Within r²SCAN, the (10-10) facet of Hf2Mn3Ga [P63/mmc] (12.7 Å thick film) is found to have a mean NN distance of 2.609 Å, a vertical distance between the film's topmost and bottommost nuclei of 12.65 Å and a minimum interatomic distance of 2.369 Å.
Within r²SCAN, the (010) surface of Rh4NiZn [C2/m] (11.8 Å film) is found to have a mean NN distance of 2.554 Å, a vertical distance between the film's topmost and bottommost nuclei of 10.36 Å and a minimum interatomic distance of 2.508 Å.